{"compound": "Ru substituted for W at the coincidence interface of tetragonal WSi2(110) and the Si-terminated 3C-SiC(111) surface", "system": "one solute atom per 0.71 nm², matched at 4:9 surface cells, rotated by 0.2°, SiC strained by -1.7% and -2.5%", "method": "r²SCAN", "remark": "not checked against measurements; an idealized interface, with no sites tried inside the SiC; includes a transfer of charge that parted faces wouldn't have", "surface segregation energy from a substitutional site in bulk WSi2 to the SiC fracture surface (negative if favorable) [eV]": 0.77}